Simulation summary

With BLYP, we obtain for BaCa2Ge6Ni3Sn3 (Fmm2) a N(E) within ~0.4 eV of EF of 0.399 states/eV per atom.